lanthanum lutetium oxide(001) surface (Pnma), 11.6 Å thin film / DFT-PBE (remark: doubtful: it includes the strain energy of another functional's geometry) / surface energy per unit area 1.10 J/m²
MoGeSi(110) surface (I4mm), 6.9 Å thin film / DFT-PBE (remark: doubtful: it includes the strain energy of another functional's geometry) / surface energy per unit area 1.88 J/m²
La2Cu2Cd (Cmmm), (100) surface, 4.3 Å film / DFT-PBE / surface energy per unit area 0.98 J/m²
AgAl (R-3m), (10-10) surface, 6.7 Å film / PET-MAD-S 1.6 (machine-learned potential) / surface energy per unit area 0.98 J/m²
Al5GaN6 (P31m), (10-10) surface, 14.1 Å film / DFT-PBEsol / surface energy per unit area 2.41 J/m²
Co-Fe compound CoFe (Cmmm), (100) surface, 4.2 Å thin film / SevenNet-0 (machine-learned potential) / surface energy per unit area 2.99 J/m²
Ga3As2Sb(11-20) surface (P3m1), 6.3 Å thin film / PET-MAD-S 1.6+D3(BJ) (machine-learned potential) / surface energy per unit area 0.77 J/m²
zirconium rhodium bismuth antimonide (Zr2Rh2BiSb) (R3m), (11-20) surface, 6.8 Å thin film / DFT-PBE / surface energy per unit area 1.44 J/m²